Computed values

crystal	space group	theory	result
ZrAgCu	P-6m2	r2SCAN	length of lattice vector a 4.535 angstrom; cell length c 2.846 angstrom
Zr5Sb3Se	P63/mcm	OFR2	N(E) within ~0.4 eV of EF 0.593 states/eV per atom